crystal, symmetry, case, functional, remark, calculated gap between filled and empty levels [eV]
GeS2, P42/nmc, "Re(Ge), 1 out of 8", optB88-vdW, "doubtful: the moment doesn't fit the electron count, so bands are partly filled on this k-mesh", 0.000